With HSE06, we obtain for a V_Si defect in the near-interface region of SiO2-on-Si0.75Ge0.25(110) with Si0.75Ge0.25 pseudomorphically strained to Si (2.9 Å into the Si0.75Ge0.25 from interface 1) (remark: one site in one model; a metastable level; includes a wider rearrangement of the stack; the carrier is trapped on other atoms nearby; its rebonding leaves an atom further out short of a bond; this method missed its lab check) a (0/-1) charge transition level above the VBM of Si0.75Ge0.25 of 0.78 eV.